Calculated properties

Calculations on AlSiTe3 in C2/m ((001) in-plane biaxial strain of +1%) with r²SCAN0 yield a theoretical minimum direct band gap of 2.641 eV.
Calculations on Li2H6PtO6 in P-3 (-2.25% biaxial strain in the (0001) plane) with GW (G0W0 from HSE06) yield a theoretical minimum direct band gap of 6.152 eV.